We ran derived from a calculation of effective masses (r2SCAN on HSE06+D3's structure, without spin-orbit coupling) on PdSiS3 (Pmma) and found that its smallest hole effective mass m_h* parallel to the layers from r2SCAN is 0.52 m_e and its ratio of maximum to minimum in-plane hole effective mass calculated with r2SCAN is 4.2.
We ran derived from a calculation of effective masses (r2SCAN on HSE06+D3's structure, without spin-orbit coupling) on AuAlS3 (Pmma) and found that its smallest hole effective mass m_h* parallel to the layers from r2SCAN is 0.48 m_e and its ratio of maximum to minimum in-plane hole effective mass calculated with r2SCAN is 12.4.